DFT results

1. monoclinic Cr2Tb2C3 (C2/m, #12): r²SCAN worst-axis ρ0λ 51.9 ×10⁻¹⁶ Ω m²
2. monoclinic PtTa2Te7 (C2/m, #12): r2SCAN+rVV10 worst-axis ρ0λ 354 ×10⁻¹⁶ Ω m²
3. PdZn2In (Cmcm): r²SCAN worst-axis ρ0λ 13.1 ×10⁻¹⁶ Ω m²
4. monoclinic Ga3ZnY3 (C2/m, #12): r²SCAN worst-axis ρ0λ 39.4 ×10⁻¹⁶ Ω m², degree of transport spin polarisation 22 %
5. tetragonal Pd6NiTi (P4/mmm, #123): r²SCAN worst-axis ρ0λ 19.9 ×10⁻¹⁶ Ω m²
6. RhIrGe4 (C2/c): r²SCAN worst-axis ρ0λ 12.4 ×10⁻¹⁶ Ω m²
7. Y4C2Te (R-3m): r2SCAN+rVV10 worst-axis ρ0λ 157 ×10⁻¹⁶ Ω m², degree of transport spin polarisation 5 %
8. monoclinic Zn2AuZr2 (C2/m, #12): r²SCAN worst-axis ρ0λ 23.0 ×10⁻¹⁶ Ω m²
9. monoclinic RhNi2 (C2/c, #15): r²SCAN worst-axis ρ0λ 9.20 ×10⁻¹⁶ Ω m², degree of transport spin polarisation 23 %
10. tetragonal HfSc2Sb3 (I4/mmm, #139): r2SCAN+rVV10 worst-axis ρ0λ 21.9 ×10⁻¹⁶ Ω m²
11. monoclinic Zn4Au2Ag3 (C2/m, #12): r²SCAN worst-axis ρ0λ 10.9 ×10⁻¹⁶ Ω m²
12. hexagonal In3Au2La3 (P-62m, #189): r²SCAN worst-axis ρ0λ 25.9 ×10⁻¹⁶ Ω m²
13. Ba2Mg2GeSi (P4mm): r²SCAN worst-axis ρ0λ 285 ×10⁻¹⁶ Ω m²
14. RhPtIn2 (P4/mmm): r²SCAN worst-axis ρ0λ 16.9 ×10⁻¹⁶ Ω m²
15. Ni3Ir (Pnma): r²SCAN worst-axis ρ0λ 16.6 ×10⁻¹⁶ Ω m², degree of transport spin polarisation 37 %
16. hexagonal Sn2Al3RuY3 (P-62m, #189): r²SCAN worst-axis ρ0λ 61.6 ×10⁻¹⁶ Ω m²
17. orthorhombic Pt8Y2B (Amm2, #38): r²SCAN worst-axis ρ0λ 31.4 ×10⁻¹⁶ Ω m²
18. YCrC2 (P63/mmc): r²SCAN worst-axis ρ0λ 30.4 ×10⁻¹⁶ Ω m²
19. tetragonal CuPt4Co (P4/mmm, #123): r²SCAN worst-axis ρ0λ 21.4 ×10⁻¹⁶ Ω m²
20. La2Pd5Ga3 (Ibam): r²SCAN worst-axis ρ0λ 26.3 ×10⁻¹⁶ Ω m²
21. trigonal TiRhBiO6 (P312, #149): r²SCAN worst-axis ρ0λ 78.2 ×10⁻¹⁶ Ω m²
22. La3Ru2Si4 (C2/m): r²SCAN worst-axis ρ0λ 37.2 ×10⁻¹⁶ Ω m²
23. tetragonal LaSr8 (I4/mmm, #139): r²SCAN worst-axis ρ0λ 51.3 ×10⁻¹⁶ Ω m², degree of transport spin polarisation -44 %
24. orthorhombic Hg2Sr (Imma, #74): r²SCAN worst-axis ρ0λ 21.0 ×10⁻¹⁶ Ω m²
25. monoclinic AgOsTh2 (P2_1/m, #11): r²SCAN worst-axis ρ0λ 18.7 ×10⁻¹⁶ Ω m²
26. orthorhombic InZnCo2 (Pmmm, #47): r²SCAN worst-axis ρ0λ 12.1 ×10⁻¹⁶ Ω m², degree of transport spin polarisation 73 %
27. hexagonal Bi2AuAgSr2 (P-6m2, #187): r2SCAN+rVV10 worst-axis ρ0λ 865 ×10⁻¹⁶ Ω m²
28. orthorhombic AlCuTa (Amm2, #38): r²SCAN worst-axis ρ0λ 37.0 ×10⁻¹⁶ Ω m²
29. tetragonal Co2Ti2Mg (P4/mbm, #127): r²SCAN worst-axis ρ0λ 22.7 ×10⁻¹⁶ Ω m²
30. tetragonal Ga3Pd4Sr2Ge (P-4m2, #115): r²SCAN worst-axis ρ0λ 29.5 ×10⁻¹⁶ Ω m²
31. orthorhombic Zn3TiHf (Cmcm, #63): r²SCAN worst-axis ρ0λ 34.4 ×10⁻¹⁶ Ω m², degree of transport spin polarisation 7 %
32. rhombohedral CuNi2La (R-3m, #166): r²SCAN worst-axis ρ0λ 25.0 ×10⁻¹⁶ Ω m²